Calculated properties

formula	space group	system	functional	remark	result
ordered Ge0.75Si0.25	P-6m2, hexagonal	-	DFT (LDA)	-	V/N 21.2 Å3/atom
CdHgSe2	P-4m2	-	SevenNet-l3i5+D3(BJ) (machine-learned potential)	-	lowest optical-branch frequency at the BZ center (negative for an imaginary mode) 23.38 1/cm
In3GaTe2Se2	C2, monoclinic	-	DFT-PBEsol	-	distance from gallium to the closest atom in its first coordination shell 2.448 Å; longest Ga–X distance (X = first-shell neighbor) 2.655 Å
Tl2ClBr	P4/mmm	-	HSE06@PBE	-	calculated bandgap energy 2.46 eV
Ga2PAs	Pmn21	+2% biaxial strain in the (001) plane, other dimensions held	DFT-PBEsol	doubtful	orientationally averaged electronic relative permittivity ε_r,∞ 12.77; static refractive index n(0) averaged over directions 3.574
SnZnSSe	-	2D form	DFT (LDA)	doubtful	IP 5.05 eV
RbLiFBr	R3m, rhombohedral	-	r2SCAN+D4	-	ΔE_f -2.30 eV/atom
Eu3Al2As4	C2/c, monoclinic	-	PBE+U	-	ΔE_f -0.96 eV/atom
W4GaSe8	F-43m, cubic	-	DFT-r2SCAN	doubtful: it includes the strain energy of another functional's geometry	ΔE_f -0.51 eV/atom
Zn3SO2	Cmc2_1, orthorhombic	under biaxial strain of +1.5% in the (001) plane	DFT-PBE	-	lattice constant a 10.59 Å; b-axis lattice constant 6.060 Å; unit-cell edge length c 5.549 Å; ρ 4.852 g/cm³; average nearest-neighbor distance 2.083 Å; distance from zinc to the closest atom in its first coordination shell 2.027 Å
Hf2SnS3Se3	-	2D form, biaxial in-plane strain ε = -1.5%	HSE06@PBE	-	calculated E_g^dir 1.763 eV
Pb2MgSe2Te	P-3m1, trigonal	under uniaxial strain of +1.6% in the [0001] direction	PET-MAD-S 1.6 (machine-learned potential)	without LO-TO splitting	highest-frequency Γ mode without LO–TO splitting 219 1/cm
AuCuSn8	C222, orthorhombic	under uniaxial strain of +1% in the [010] direction	DFT-PBE	doubtful: the k-mesh, or the interpolation on it, may be too coarse	lattice constant a 6.613 Å; unit-cell edge length c 6.513 Å; ρ 7.882 g/cm³; average nearest-neighbor distance 2.824 Å; distance from tin to the closest atom in its first coordination shell 2.805 Å; longest Sn–X distance (X = first-shell neighbor) 3.136 Å
Ag4SbAs	P4mm	+1.5% uniaxial strain along [100]	DFT-PBEsol	-	average DOS within approximately ±0.2 eV of the Fermi level 0.422 states/eV per atom
Mg6S5Se	P3m1, trigonal	-	DFT-PBE	-	hole effective mass (harmonic mean over directions) 0.735 m_e
Pb2ZrTiO6	R3m	-	DFT-r2SCAN	doubtful: it includes the strain energy of another functional's geometry	energy per atom referenced to the Pmm2 structure 0.98 meV per atom